Computed values

Calculations on InCa2N in Cmcm with r2SCAN yield a density of electronic states at ε_F of 0.28 per eV per atom.